MnPtSb, thin (110)-oriented layer, about 11 Å thick, with rhenium in place of the outermost manganese | r2SCAN+rVV10 | work function Φ: 4.91 eV
orthorhombic BiBr<sub>2</sub>CrS<sub>2</sub> in Pmm2, two-dimensional crystal, 1 monolayer | rev-vdW-DF2 | mean nearest-neighbour distance: 2.589 Å | separation of the outermost nuclei along the surface normal: 6.346 Å | a: 3.745 Å | lattice parameter b: 5.112 Å
scheelite-type calcium molybdate(001), 5.8 Å thick | MS2 | ionisation energy: 7.61 eV
Zn2STe in P3m1 | PET-MAD-S 1.6 (machine-learned potential) | mean atomic volume: 24.0 Å^3/atom